DFT results

* Ga7Al7O12F2 (space group P-1), middle pair: GGA-PBEsol (remark: doubtful) energy change ΔE on forming the pair from isolated defects -0.103 eV
* Mo15Sb10Si2 (space group Cm), two dopants in close proximity: PET-OMat-S (machine-learned potential) energy change ΔE on forming the pair from isolated defects -0.052 eV
* Ca2In4O7N (space group P1), far pair: r²SCAN (remark: doubtful: it includes the strain energy of another functional's geometry) energy change ΔE on forming the pair from isolated defects -0.029 eV
* Ge3HfN3Sc8 (space group Cm), distant dopant pair: PET-OMAD-S (machine-learned potential) energy change ΔE on forming the pair from isolated defects 0.071 eV
* Ga5PbPdRu5 (space group P1), distant dopant pair: r²SCAN (remark: doubtful: the cell, or its vacuum, may be too small for this result) energy change ΔE on forming the pair from isolated defects -0.056 eV
* Pd11SiIn4 (space group C2), far pair: HSE12s (remark: doubtful: it includes the strain energy of another functional's geometry) energy change ΔE on forming the pair from isolated defects -0.192 eV
* AlGa6InSb8 (space group Pm), two dopants in close proximity: GGA-PBEsol energy change ΔE on forming the pair from isolated defects -0.007 eV
* BeTe9Zn8 (space group Cm), two dopants in close proximity: HISS (remark: doubtful: it includes the strain energy of another functional's geometry) energy change ΔE on forming the pair from isolated defects -0.005 eV